Calculated properties

orthorhombic PdLaCa<sub>2</sub> (space group No. 63) by r²SCAN → elastic constant (C44) 8.8 GPa, elastic constant (C55) 17.2 GPa, elastic constant (C66) 20.2 GPa
YRhZn11 (space group C2/m) by r²SCAN → elastic constant (C11) 162 GPa, elastic constant (C12) 69.5 GPa, elastic constant (C13) 68.5 GPa, elastic constant (C22) 156 GPa, elastic constant (C23) 86.4 GPa, elastic constant (C33) 159 GPa